hexagonal ZnIn$_2$S$_4$ (P6$_3$mc, hexagonal)
functional: r2SCAN+rVV10
hole mass (in the ab plane): 0.54 m_e

C6H18AsCl2NSi2 (P-1)
functional: r2SCAN+rVV10
hole mass (at 11° from [10−1]): 3.5 m_e
hole mass (at 14° from [101]): 7.7 m_e
hole mass (at 11° from the normal to the ac plane): 20 m_e